First-principles data

r²SCAN gives Zr3ZnO (Cmcm) an elastic shear modulus of 81 GPa and an elastic modulus (E) of 205 GPa.

r²SCAN predicts that a (10-11)-oriented surface of NaAsS2 (R-3) has a surface formation energy of 0.15 J m-2.

PBEsol predicts that In6WO12 (R-3) has an enthalpy of formation of -1.75 eV atom⁻¹.

r²SCAN predicts that LuGaO3 (P63cm) has a magnetization M of 0.00 μ_B/atom.